Calculated properties

Compound  System  Theory  Remark  Si-29 contact hyperfine constant [MHz]  Anisotropic ²⁹Si hyperfine constant b (A∥ = a + 2b) [MHz]
Si  sulfur on a lattice site (S_Si), charge +1, spin 1/2, about C3v symmetry, nucleus: Si with 3 Si at 2.35 Å and 1 S at 2.42 Å, 3.97 Å from the atom with the most spin  PBEsol on HSE06 geometries  the isotropic part lacks core polarization  -15.7  -9.04